DFT (LDA) run on ordered Mg0.6Zn0.4O [C2/m, monoclinic] finished: mean electron mass = 0.31 m_e
PBE+D3(BJ) run on As2Te3 [C2/m], sheet, 2 layers finished: mean electron mass = 0.07 m_e
DFT-r2SCAN run on hafnium zirconium tin oxide (Hf6ZrSnO16) [Amm2, orthorhombic] finished: mean electron mass = 1.09 m_e
DFT (LDA) run on ordered SrHf0.5Zr0.5S2O [C2/m, monoclinic] finished: mean electron mass = 0.27 m_e
r2SCAN+D3(BJ) run on BiSb3Se4Te2 [Pm, monoclinic], 2D sheet, 2 layers finished: mean electron mass = 0.14 m_e
DFT (LDA) run on magnesium cadmium mercury telluride (MgCdHgTe3) [Imm2, orthorhombic] finished: mean electron mass = 0.06 m_e
rev-vdW-DF2 run on Ge2PBr [Pmn21, orthorhombic], 2D sheet, 1 layer finished: mean electron mass = 0.19 m_e
DFT-PBE run on potassium silver copper oxide (KAgCu6O4) [R-3m, rhombohedral] finished: mean electron mass = 3.30 m_e